First-principles data

At the LAK with a full core hole on r²SCAN geometries level, the O atom (of those within 4 Å) whose 1s level changes most at an O vacancy (charge 0) in In-Zn-O in the amorphous phase (In:Zn at. ratio 2:1) (remark: such values missed their lab check; a learned potential made the glass; some sites may ionize in a larger cell; some sites aren't minima in HSE06; some sites include a lasting rearrangement of the glass) shows a photon energy at which the O K-edge absorption cross-section rises to 0.25 Mb (mean of the 5 sites where the absorber is bonded to 4 In, 1 eV broadening, calibrated on the experimental ZnO peak) of 531.03 eV, a normalized first moment of the O K-edge absorption spectrum over 528–548 eV (1 eV broadening, calibrated to the measured ZnO peak, 23-site average) of 538.10 eV, a center of gravity of the O K-edge absorption spectrum between 528 and 548 eV (broadened by 1 eV, calibrated against the measured peak of ZnO, lowest of 23 sites) of 537.82 eV, a highest O K-edge XAS centroid among 23 sites (528–548 eV window, 1 eV broadening, aligned to the experimental peak of ZnO) of 538.60 eV, an O K-edge NEXAFS centroid variability between sites (1 SD, n = 23) of 0.18 eV and a spectral center of mass of the oxygen K-edge XAS within 528–548 eV, after 1 eV broadening and alignment to the measured ZnO peak, mean over the 7 oxygen sites 3-fold coordinated by indium of 538.10 eV.
According to r²SCAN with a full core hole, an O atom (neighbours Zn at 1.91 Å (which has 4 O), In at 2.10 Å (5 O), Zn at 2.14 Å (5 O), In at 2.31 Å (5 O)) in amorphous InGaZnO4 cooled from the melt at 270 K/ps (no defects, quench #7, broadening = 1 eV, energy calibrated to expt. ZnO peak) (remark: such values missed their lab check; a learned potential made the glass) has an oxygen K-edge XAS onset (0.25 Mb cross-section threshold) of 531.27 eV, an O K-edge XAS intensity-weighted average energy (IWAE, 528–548 eV) of 538.47 eV, a position of the 1st of 2 absorption peaks at the O K edge of 535.3 eV and an energy of the 2nd of 2 maxima in the oxygen K-edge X-ray absorption spectrum of 538.4 eV.
At the r²SCAN with a full core hole level, an O atom (neighbours Ga at 1.84 Å (which has 4 O), Ga at 1.86 Å (4 O), In at 2.13 Å (5 O); 2.41 Å from the defect) at an O vacancy (charge +2; the missing O was bonded to 2 In and 1 Ga; nearest metals Ga at 2.1 Å, In at 2.2 Å, In at 2.3 Å, In at 3.1 Å and Zn at 3.4 Å) in amorphous oxide with a metal composition of In:Ga:Zn = 3:1:1 (convolved with a 1 eV broadening function, energies calibrated on the observed peak of ZnO) (remark: such values missed their lab check; a learned potential made the glass) shows an oxygen K-edge XAS onset (0.25 Mb cross-section threshold) of 532.53 eV, an O K-edge XAS intensity-weighted average energy (IWAE, 528–548 eV) of 538.53 eV, a position of the 1st of 2 absorption peaks at the O K edge of 535.2 eV and an energy of the 2nd of 2 maxima in the oxygen K-edge X-ray absorption spectrum of 539.0 eV.
At the r²SCAN with half a core hole level, an O atom (of a hydroxyl; neighbours In at 2.13 Å (which has 6 O), In at 2.29 Å (5 O), In at 2.36 Å (6 O); H at 0.968 Å; 0.97 Å from the defect) at interstitial H (charge +1; as a hydroxyl; nearest metals In at 2.5 Å, In at 2.6 Å, In at 2.7 Å, In at 2.8 Å and In at 3.2 Å) in In-Zn-O in the amorphous phase (In:Zn at. ratio 5:1) (convolved with a 1 eV broadening function, energies calibrated on the observed peak of ZnO) (remark: such values missed their lab check; a learned potential made the glass) shows an oxygen K-edge XAS onset (0.25 Mb cross-section threshold) of 533.09 eV, an O K-edge XAS intensity-weighted average energy (IWAE, 528–548 eV) of 540.10 eV, a position of the 1st of 2 absorption peaks at the O K edge of 535.8 eV and an energy of the 2nd of 2 maxima in the oxygen K-edge X-ray absorption spectrum of 541.6 eV.
At the r²SCAN with half a core hole level, an O atom (neighbours Ga at 1.83 Å (which has 5 O), In at 2.04 Å (5 O), In at 2.18 Å (6 O)) in amorphous oxide with a metal composition of In:Ga:Zn = 2:3:1 (no defects, quench #5, broadening = 1 eV, energy calibrated to expt. ZnO peak) (remark: such values missed their lab check; a learned potential made the glass) shows an oxygen K-edge XAS onset (0.25 Mb cross-section threshold) of 531.58 eV, an O K-edge XAS intensity-weighted average energy (IWAE, 528–548 eV) of 539.05 eV, a position of the 1st of 4 absorption peaks at the O K edge of 533.1 eV, an energy of the 2nd of 4 maxima in the oxygen K-edge X-ray absorption spectrum of 538.3 eV, an O K-edge XANES peak position (peak 3 of 4) of 540.2 eV and a X-ray absorption peak energy Ep (O K edge, 4th of 4 peaks) of 545.8 eV.
At the r²SCAN with a full core hole level, an O atom (neighbours Zn at 1.99 Å (which has 4 O), In at 2.14 Å (6 O), In at 2.17 Å (6 O), In at 2.17 Å (5 O)) in amorphous In-Zn oxide (In:Zn = 1:2) (defect-free, quenched sample 1, 1 eV broadening, energy scale calibrated to ZnO's measured peak) (remark: such values missed their lab check; a learned potential made the glass) shows an oxygen K-edge XAS onset (0.25 Mb cross-section threshold) of 531.81 eV, an O K-edge XAS intensity-weighted average energy (IWAE, 528–548 eV) of 538.50 eV, a position of the 1st of 2 absorption peaks at the O K edge of 534.5 eV and an energy of the 2nd of 2 maxima in the oxygen K-edge X-ray absorption spectrum of 538.5 eV.
At the r²SCAN with half a core hole level, an O atom (neighbours Ga at 1.87 Å (which has 4 O), Zn at 1.96 Å (4 O), Zn at 2.04 Å (5 O), Zn at 2.08 Å (4 O)) in amorphous oxide with a metal composition of In:Ga:Zn = 5:1:3 (no defects, quench #5, broadening = 1 eV, energy calibrated to expt. ZnO peak) (remark: such values missed their lab check; a learned potential made the glass) shows an oxygen K-edge XAS onset (0.25 Mb cross-section threshold) of 532.82 eV, an O K-edge XAS intensity-weighted average energy (IWAE, 528–548 eV) of 538.99 eV, a position of the 1st of 2 absorption peaks at the O K edge of 535.3 eV and an energy of the 2nd of 2 maxima in the oxygen K-edge X-ray absorption spectrum of 544.8 eV.
According to LAK with a full core hole on r²SCAN geometries, an O atom (neighbours Ga at 1.82 Å (which has 4 O), In at 2.08 Å (4 O), In at 2.17 Å (5 O); 2.42 Å from the defect) at an O vacancy (charge +2; the missing O was bonded to 3 In and 1 Ga; nearest metals Ga at 2.2 Å, In at 2.3 Å, In at 2.8 Å and Ga at 3.9 Å) in amorphous oxide with a metal composition of In:Ga:Zn = 10:1:1 (convolved with a 1 eV broadening function, energies calibrated on the observed peak of ZnO) (remark: such values missed their lab check; a learned potential made the glass; includes a lasting rearrangement of the glass) has an oxygen K-edge XAS onset (0.25 Mb cross-section threshold) of 531.62 eV, an O K-edge XAS intensity-weighted average energy (IWAE, 528–548 eV) of 538.22 eV, a position of the 1st of 2 absorption peaks at the O K edge of 534.1 eV and an energy of the 2nd of 2 maxima in the oxygen K-edge X-ray absorption spectrum of 536.0 eV.
According to r²SCAN with a full core hole, an O atom (neighbours Zn at 1.84 Å (which has 4 O), Zn at 1.92 Å (4 O), Zn at 1.92 Å (4 O)) in Ga-Zn-O in the amorphous phase (Ga:Zn at. ratio 1:5) (no defects, quench #4, broadening = 1 eV, energy calibrated to expt. ZnO peak) (remark: such values missed their lab check; a learned potential made the glass) has an oxygen K-edge XAS onset (0.25 Mb cross-section threshold) of 531.75 eV, an O K-edge XAS intensity-weighted average energy (IWAE, 528–548 eV) of 538.66 eV, a position of the 1st of 4 absorption peaks at the O K edge of 533.9 eV, an energy of the 2nd of 4 maxima in the oxygen K-edge X-ray absorption spectrum of 535.5 eV, an O K-edge XANES peak position (peak 3 of 4) of 543.0 eV and a X-ray absorption peak energy Ep (O K edge, 4th of 4 peaks) of 547.0 eV.
According to LAK with a full core hole on r²SCAN geometries, an O atom (neighbours Zn at 1.98 Å (which has 4 O), Zn at 1.99 Å (4 O), Zn at 2.04 Å (4 O), In at 2.24 Å (5 O)) in In-Zn-O in the amorphous phase (In:Zn at. ratio 1:1) (no defects, quench #7, broadening = 1 eV, energy calibrated to expt. ZnO peak) (remark: such values missed their lab check; a learned potential made the glass) has an oxygen K-edge XAS onset (0.25 Mb cross-section threshold) of 531.88 eV, an O K-edge XAS intensity-weighted average energy (IWAE, 528–548 eV) of 538.39 eV, a position of the 1st of 3 absorption peaks at the O K edge of 533.5 eV, an energy of the 2nd of 3 maxima in the oxygen K-edge X-ray absorption spectrum of 536.9 eV and an O K-edge XANES peak position (peak 3 of 3) of 545.0 eV.
At the LAK with a full core hole on r²SCAN geometries level, an O atom (neighbours Ga at 1.80 Å (which has 4 O), Zn at 1.98 Å (4 O), Ga at 2.02 Å (5 O)) in Ga-Zn-O in the amorphous phase (Ga:Zn at. ratio 1:1) (no defects, quench #6, broadening = 1 eV, energy calibrated to expt. ZnO peak) (remark: such values missed their lab check; a learned potential made the glass) shows an oxygen K-edge XAS onset (0.25 Mb cross-section threshold) of 531.84 eV, an O K-edge XAS intensity-weighted average energy (IWAE, 528–548 eV) of 538.54 eV, a position of the 1st of 3 absorption peaks at the O K edge of 535.2 eV, an energy of the 2nd of 3 maxima in the oxygen K-edge X-ray absorption spectrum of 538.0 eV and an O K-edge XANES peak position (peak 3 of 3) of 541.1 eV.
At the LAK with a full core hole on r²SCAN geometries level, an O atom (neighbours Ga at 1.91 Å (which has 5 O), Ga at 1.97 Å (5 O), In at 2.12 Å (6 O)) in amorphous oxide with a metal composition of In:Ga:Zn = 1:4:1 (no defects, quench #8, broadening = 1 eV, energy calibrated to expt. ZnO peak) (remark: such values missed their lab check; a learned potential made the glass) shows an oxygen K-edge XAS onset (0.25 Mb cross-section threshold) of 532.12 eV, an O K-edge XAS intensity-weighted average energy (IWAE, 528–548 eV) of 538.78 eV, a position of the 1st of 2 absorption peaks at the O K edge of 533.8 eV and an energy of the 2nd of 2 maxima in the oxygen K-edge X-ray absorption spectrum of 541.8 eV.